Calculated properties

| Compound | System | Theory | Remark | Result |
|---|---|---|---|---|
| TiN(111) slab with NH groups filling all the positions that would continue the N sublattice | reaction MoF6 → MoF5* + F*, slab cell with a surface area of 0.93 nm² | optB88-vdW//r2SCAN+rVV10 | r2SCAN+rVV10 missed its lab check on barriers; a structure isn't fully relaxed; crowded by its periodic images; the adsorbed molecule is an ion | activation barrier from the adsorbed state 1.17 eV |
| pristine Mo(110) | reaction C8H10N* + H2 → PhNMe2 + H* at a full inhibitor layer of N,N-dimethylaniline (bound by PhNMe2 → C8H10N* + ½ H2; 2.0 per nm²), slab cell with a surface area of 1.54 nm² | rev-vdW-DF2//r2SCAN+rVV10 | r2SCAN+rVV10 missed its lab check on layers' densities and losses | activation barrier from the adsorbed state 0.58 eV; transition-state energy referenced to the reactants at infinite separation 0.51 eV; highest barrier measured from an on-path minimum 1.75 eV; adsorbed-product state energy with respect to the isolated reactants -0.46 eV; ΔE_rxn (separated reactants → separated products) 2.03 eV; energy cost of desorbing the volatile by-product 2.49 eV |
| α-cristobalite SiO2(101) surface with 4.9 Si-H groups per nm² | reaction Si-H* + Hf(MeCp)2Me(OMe) → Si-Hf(MeCp)2(OMe)* + CH4 (Hf(MeCp)2Me(OMe) = methoxo(methyl)bis(methylcyclopentadienyl)hafnium), slab cell with a surface area of 1.63 nm² | ωB97M-V//r2SCAN+rVV10 | r2SCAN+rVV10 missed its lab check on barriers | activation barrier from the adsorbed state 1.97 eV; transition-state energy referenced to the reactants at infinite separation 1.25 eV |
| Cu2O(100) surface with 5.6 bridging OH per nm² (a model of copper's native oxide), on which O-H* + WF6 has given O-WF5* + HF, carrying that product | reaction WF5* + H2 → WHF4* + HF, slab cell with a surface area of 1.43 nm² | r2SCAN+rVV10 | not checked against measurements; the path was followed in a higher electronic state | activation barrier from the adsorbed state 1.56 eV; transition-state energy referenced to the reactants at infinite separation 1.46 eV; adsorbed-product state energy with respect to the isolated reactants 1.13 eV; energy cost of desorbing the volatile by-product 0.54 eV |
| Si0.5Ge0.5(100)(2×1) at 1 ML H coverage (one H on each dimer atom) | reaction Si-H* + PH2(tBu) → Si-PH(tBu)* + H2 (PH2(tBu) = (tert-butyl)phosphine), slab cell with a surface area of 1.22 nm² | r2SCAN+rVV10 | this method missed its lab check on barriers; one random arrangement of the alloy | activation barrier from the adsorbed state 1.81 eV; transition-state energy referenced to the reactants at infinite separation 1.46 eV |
| non-crystalline Al2O3 with 7.2 surface OH groups per square nanometer | reaction O-H* + MoCl5 → O-MoCl4* + HCl at a full inhibitor layer of benzoic acid (bound by PhCOOH + OH* → C7H5O2* + H2O; 4.5 per nm²), slab cell with a surface area of 1.11 nm² | HSE06-D3(BJ)//r2SCAN+rVV10 | not checked against measurements; from a constrained structure, not a true saddle; its electronic state is in doubt; one patch of a glass that a learned potential made; the slab has a lower form | activation barrier from the adsorbed state 4.65 eV |
| (-111) facet of monoclinic HfO2 bearing 2.3 terminal and 2.3 bridging hydroxyl (OH) groups per square nanometer | reaction O-H* + Ru(dmbd)(CO)3 → O-Ru(CO)3(dmbd·H)* (Ru(dmbd)(CO)3 = tricarbonyl(2,3-dimethylbutadiene)ruthenium), slab cell with a surface area of 1.31 nm² | HSE06-D3(BJ)//r2SCAN+rVV10 | r2SCAN+rVV10 missed its lab check on barriers; a lower path may exist | activation barrier from the adsorbed state 1.86 eV; transition-state energy referenced to the reactants at infinite separation 0.74 eV |
| pristine Ir(111) | reaction RuCp2 → Ru(C5H5)* + C5H5* (RuCp2 = bis(cyclopentadienyl)ruthenium), slab cell with a surface area of 1.02 nm² | RPBE//r2SCAN+rVV10 | r2SCAN+rVV10 missed its lab check on barriers; crowded by its periodic images; from a constrained structure, not a true saddle; the adsorbed molecule has a nearly broken bond | activation barrier from the adsorbed state 1.52 eV |